Computed values

Al₄AsSb₃ (P3m1, no. 156) by r²SCAN+D3(BJ) => mean atomic volume 27.3 Å3/atom
rock-salt HfC, +2% biaxial strain parallel to (111) by r2SCAN => mean atomic volume 12.9 Å3/atom
Ca₆HfO₈ (Fm3̄m, no. 225) by r2SCAN => mean atomic volume 14.4 Å3/atom
WMoSi2 (Imm2) by PBEsol => mean atomic volume 14.6 Å3/atom
GeSi₃ (I4̄2d, no. 122), -1.5% [100] uniaxial strain by MACE-MPA-0 (machine-learned potential) => mean atomic volume 21.0 Å3/atom
Ta₂V₃Cu (R3̄m, no. 166) by PET-OMat-S (machine-learned potential) => mean atomic volume 14.8 Å3/atom
Zr₂MnFeRu₄ (I4/mmm, no. 139) by PET-OMat-S (machine-learned potential) => mean atomic volume 15.5 Å3/atom
LaPt2Cd2 (I4/mmm) by MS-PBEl => mean atomic volume 21.8 Å3/atom
ScHfMo₄ (F4̄3m, no. 216), at 2.5 GPa by TM => mean atomic volume 17.6 Å3/atom
K₃RbF₈ (Immm, no. 71) by HSE06 => mean atomic volume 17.9 Å3/atom
SrPt₄In (F4̄3m, no. 216) by rev-vdW-DF2 => mean atomic volume 19.0 Å3/atom
IrAuIn₂ (Fm3̄m, no. 225) by PBEsol+SOC => mean atomic volume 17.8 Å3/atom
MgZn₃S₃Se (Amm2, no. 38), -3% biaxial strain parallel to (001) by r2SCAN => mean atomic volume 20.6 Å3/atom
Ta₃Ni₂ (I4/mmm, no. 139) by r2SCAN => mean atomic volume 15.1 Å3/atom
HfAu₂Al (Fm3̄m, no. 225) by LDA => mean atomic volume 17.1 Å3/atom
Cs₂HfCl₄Br₂ (C2/m, no. 12) by PBEsol => mean atomic volume 31.8 Å3/atom